Simulation summary

PBEsol run on GeHf2Si in No. 47 finished: density of states within about 0.4 eV of the Fermi level = 0.472 states/eV per atom
PBE run on magnesium zinc oxide Mg3ZnO4 in No. 139, (100) surface plane, 6.4 Å slab finished: electron affinity = 2.59 eV
PBE+D3(BJ) run on tin monocarbide (SnC) in No. 186, neutral point defect V_{C} (site 1 of 2), 32-atom supercell, Sn-rich conditions (remark: doubtful: it includes the strain energy of another functional's geometry) finished: defect formation energy = 1.88 eV
MACE-MPA-0+D3(BJ) (machine-learned potential) run on cadmium zinc selenide CdZn2Se3 in No. 186, (10-10) surface plane, 10.6 Å slab finished: surface energy = 0.43 J/m2
PBE run on brookite titania, point defect Zr_{Ti}, substituted fraction x = 1/16 finished: lattice constant a = 5.195 Å, lattice constant b = 9.309 Å, lattice constant c = 5.527 Å, mean distance from the doped site to its 6 nearest neighbours = 2.087 Å, change in volume per atom = 1.468 %
PBE run on S2Se2TeZn5 in No. 160 finished: computed smallest direct gap = 0.618 eV
PBE run on SnSi2O6 in C2 finished: lattice constant a = 9.363 Å, lattice constant b = 4.964 Å, lattice constant c = 5.765 Å, density = 3.358 g/cm³, mean distance to the nearest neighbour = 1.669 Å, mean distance from Sn to its 4 nearest neighbours = 1.952 Å
PBE run on vanadium nickel silicide VNiSi in No. 216 (remark: without LO-TO splitting) finished: top optical phonon = 322 cm-1
HSE06@PBE run on ClFK2 in No. 28 finished: computed band gap = 6.54 eV
SevenNet-0+D3(BJ) (machine-learned potential) run on In2O8SbTa in No. 8 finished: energy of formation = -1.89 eV/atom
PBE run on Fe2P-type GePt2 finished: density of states within about 0.2 eV of the Fermi level = 0.241 states/eV per atom
LDA run on titanium cobalt silicide TiCoSi in No. 62, (010) surface plane, 3.7 Å slab finished: work function = 4.39 eV
PBE run on lead zirconate titanate 50/50 (Pb2ZrTiO6) in No. 99, neutral point defect Ti_{i}, 30-atom simulation cell finished: largest shift of a host atom = 1.470 Å
PBEsol run on VTaC2 in P4/mmm finished: density of states within about 0.4 eV of the Fermi level = 0.499 states/eV per atom
PET-OMAD-S (machine-learned potential) run on hafnium zirconium nitride Hf2Zr2N3 in No. 160, neutral point defect V_{Zr} (site 2 of 2), relative to the pure elements, supercell of 28 atoms finished: defect formation energy = 4.55 eV
PBE run on TiNiCu intermetallic in No. 107, (110) surface plane, 8.9 Å slab finished: surface energy = 1.72 J/m2
PBE+D3(BJ) run on niobium iron selenide Nb4FeSe8 in No. 12, atomically thin sheet, 1L finished: energy of formation = -0.77 eV/atom
LDA run on alpha-stannous oxide, atomically thin sheet, 2 ML finished: electron affinity = 3.78 eV; vs experiment: SnO (P4/nmm): electron affinity 3.8 eV (printed film about 4 nm thick, UPS)
PBEsol run on bcc Fe in Im-3m, (110) surface, 5.9 Å film finished: surface energy = 2.94 J/m2; vs experiment: Fe (δ, Im-3m): mean surface energy 2.08 J/m² (solid at melting point)
vdW-DF run on HfO8Si2Zr in No. 82, point defect Ge_{Si} (site 1 of 2), substituted fraction x = 1/4 (remark: doubtful: it includes the strain energy of another functional's geometry) finished: substitution energy = 3.60 eV
r2SCAN+rVV10 run on molybdenum(IV) sulfide (MoS2), atomically thin sheet finished: mean in-plane Young's modulus of the sheet = 134.8 N/m
PBE run on lithium carbodiimide (Li2CN2) in No. 139, point defect S_{N}, substituted fraction x = 1/18 (remark: doubtful: the moment doesn't fit the electron count, so bands are partly filled on this k-mesh) finished: net spin moment of the cell = 0.852 μB, largest spin moment on one atom = 0.132 μB
PET-OMat-S (machine-learned potential) run on tungsten molybdenum telluride W3MoTe8 in No. 6 (remark: doubtful: it includes the strain energy of another functional's geometry) finished: energy of formation = -0.11 eV/atom
HSE06@PBE run on vacancy-ordered double perovskite cesium hexachlorohafnate(111) slab, 11.9 Å slab finished: electron affinity = 1.95 eV